[DFT (PBEsol)] NbMo₆ (R3̄m): lowest optical phonon at the zone centre (negative if imaginary) = 177.5 cm⁻¹
[HSE06 hybrid DFT] PbAu₂ZnGa (P3m1): lowest optical phonon at the zone centre (negative if imaginary) = 40.20 cm⁻¹